DFT results

r²SCAN+rVV10 gives Sn3SiO8 (Pmmm) a CBM effective mass of 0.22 mₑ.

AM05 gives KLaTi2O6 (P4/mmm, #123) ((001) plane strained biaxially by -2.4%, remaining dimensions unchanged) (remark: doubtful) a CBM effective mass of 0.57 mₑ.

PBEsol predicts that Cs2Pb2Cl3Br3 (P-4m2, #115) has a CBM effective mass of 0.22 mₑ.

PBE+D3(BJ) gives InGaSe2 (P3m1, #156) (+0.75% biaxial strain parallel to (0001)) a CBM effective mass of 0.07 mₑ.

rev-vdW-DF2 gives SnGeSSe (Pm, #6) (-2% biaxial strain parallel to (001)) a CBM effective mass of 0.24 mₑ.

r2SCAN gives Ba2ZrSnO6 (P4/mmm, #123) (+0.5% uniaxial strain parallel to [100]) a CBM effective mass of 0.33 mₑ.

LDA predicts that InBN2 (P3m1, #156) has a CBM effective mass of 0.19 mₑ.

r2SCAN predicts that CdMgSSe (P3m1) (+1% uniaxial strain along [1-100]) has a CBM effective mass of 0.19 mₑ.

r²SCAN+D4 gives CsCaH3 (Pm-3m) a CBM effective mass of 0.47 mₑ.

PBEsol predicts that Pb3SnTi2O9 (Cmmm, #65) (remark: doubtful) has a CBM effective mass of 1.17 mₑ.

rev-vdW-DF2 predicts that WMoTe4 (P-6m2, #187) ((0001) plane strained biaxially by +4.5%, remaining dimensions unchanged) has a CBM effective mass of 0.70 mₑ.

PBE gives K2GeBr6 (P4/mnc, #128) a CBM effective mass of 0.50 mₑ.

PBE gives TiBrCl (Imma, #74) (remark: doubtful) a CBM effective mass of 1.41 mₑ.

PBE gives InScO3 (R32, #155) a CBM effective mass of 0.35 mₑ.

vdW-DF-cx predicts that In2GaAlO6 (R3) has a CBM effective mass of 0.21 mₑ.

GFN1-xTB (tight binding) predicts that NaAg3I4 (P-43m) has a CBM effective mass of 0.27 mₑ.